[PBEsol on HSE06 geometries] wurtzite GaN [P63mc], vacancy of Ga next to a vacancy of N, charge +1, spin 1/2, about C1 symmetry, nucleus: Ga with 4 N at 1.94 to 1.95 Å, 3.5 Å from the atom with the most spin: quadrupole coupling eQVzz/h of ⁶⁹Ga = -2.44 MHz, net spin on the atom (in its Voronoi cell) = -0.001 electrons
[r2SCAN on HSE06 geometries] β-Ga2O3 [C2/m], F on the O site adjacent to N on the O site, charge +1, spin 1/2, on the O site with 3 Ga at a mean 1.91 Å and the O site with 3 Ga at a mean 1.87 Å, about C1 symmetry, nucleus: Ga with 3 O at 1.83 to 1.86 Å and 1 N at 1.90 Å, 1.9 Å from the atom with the most spin: quadrupole coupling eQVzz/h of ⁶⁹Ga = 13.7 MHz, net spin on the atom (in its Voronoi cell) = -0.004 electrons
[DD-PBE0 on HSE06 geometries] α-quartz SiO2, Ga on the Si site adjacent to N on the O site, charge 0, spin 1, about C1 symmetry, nucleus: Ga with 3 O at 1.76 to 1.77 Å and 1 N at 2.00 Å, part of the defect, 2.0 Å from the atom with the most spin: quadrupole coupling eQVzz/h of ⁶⁹Ga = 54.2 MHz, net spin on the atom (in its Voronoi cell) = -0.002 electrons
[r2SCAN on HSE06 geometries] InGaZnO4 [P2/m], Ga antisite on the Zn site adjacent to a Zn antisite on the Ga site, Ga and Zn ordered in rows, charge +1, spin 1/2, about C1 symmetry, nucleus: Ga with 5 O at 1.88 to 2.01 Å, 1.95 Å from the atom with the most spin: quadrupole coupling eQVzz/h of ⁶⁹Ga = 18.1 MHz, net spin on the atom (in its Voronoi cell) = -0.009 electrons